Computed values

monoclinic Cu2HgGeTeS2Se [No. 8]
functional: LDA
remark: doubtful: it includes the strain energy of another functional's geometry
E_mix (ref. Cu2HgGeS3Se and Cu2HgGeTe3Se, both Cm): 25.86 meV/atom